First-principles data

Compound; Symmetry; experimental value; Method; Bulk modulus B0 [GPa]
Pd5Te; P-62m; -; r2SCAN; 162
Pd2Li3H3; I4/mmm; -; r2SCAN; 51
β-germanium disulfide; P2_1/c; GeS2 (amorphous): bulk modulus = 13.5 GPa; r2SCAN+rVV10; 15
HfSc2MgSe6; R3; -; r2SCAN; 70